CaLaFeWO6 (P1) / r2SCAN+U / mean Bader charge (Ca) 1.61 e / mean Bader charge (La) 2.15 e / mean Bader charge (Fe) 1.48 e / mean Bader charge (W) 2.81 e / mean Bader charge (O) -1.34 e
AgNa<sub>5</sub>Si<sub>2</sub>S<sub>7</sub> (C2/c) / r2SCAN / mean Bader charge (Na) 0.87 e / mean Bader charge (Ag) 0.38 e / mean Bader charge (Si) 2.68 e / mean Bader charge (S) -1.44 e
Hf<sub>3</sub>CeN<sub>4</sub> (R-3m) / r2SCAN / mean Bader charge (Ce) 1.31 e / mean Bader charge (Hf) 2.14 e / mean Bader charge (N) -1.93 e
KAgH2 (I-42d) / r2SCAN / mean Bader charge (K) 0.79 e / mean Bader charge (Ag) 0.03 e / mean Bader charge (H) -0.41 e